Calculated properties

We ran DFT (r2SCAN) on GdCoSi [P4/nmm, #129] and found that its magnetic moment per atom is 0.00 μ_B/atom.
We ran hybrid DFT (HSE06) on ZnInGaO4 [R3m] and found that its magnetic moment per atom is 0.00 μ_B/atom.
We ran DFT-PBEsol on Ti6Ga2C [P4/mmm, #123] and found that its magnetic moment per atom is 0.00 μ_B/atom.
When Sc4HfN4 [Cm, #8] is calculated with DFT (r2SCAN), the magnetic moment per atom is 0.00 μ_B/atom.
We ran r2SCAN+rVV10 on Nd4ZnTe3 [Pm-3m] (remark: 4f moments left out) and found that its magnetic moment per atom is 0.00 μ_B/atom.
When Pd8Sb3 [R-3c, #167] is calculated with DFT (r2SCAN), the magnetic moment per atom is 0.00 μ_B/atom.
When PdGeTe [Pca21, #29] is calculated with DFT (r2SCAN), the magnetic moment per atom is 0.00 μ_B/atom.
We ran DFT (r2SCAN) on Ta4MoFe [P4/mmm, #123] and found that its magnetic moment per atom is 0.00 μ_B/atom.
When PtIn16Ga15Sb32 [I-4m2] is calculated with r2SCAN+rVV10, the magnetic moment per atom is 0.00 μ_B/atom.
We ran r2SCAN+rVV10 on Nb3Ge2 [P4/mbm, #127] and found that its magnetic moment per atom is 0.00 μ_B/atom.
We ran DFT (r2SCAN) on Ba3Sc2F12 [P4/mbm, #127] and found that its magnetic moment per atom is 0.00 μ_B/atom.
When ordered Mg0.875Zn0.125Ga2Te2Se2 [C2, #5] is calculated with HSEsol, the magnetic moment per atom is 0.00 μ_B/atom.